formula & space group & functional & electronic density of states near the Fermi level (within about 0.2 eV) [states/eV per atom] & ⟨v$_{F}$⟩ [10⁵ m/s] \\
\hline
palladium & Fm$\bar{3}$m & revTPSS & 2.087 & 2.995 \\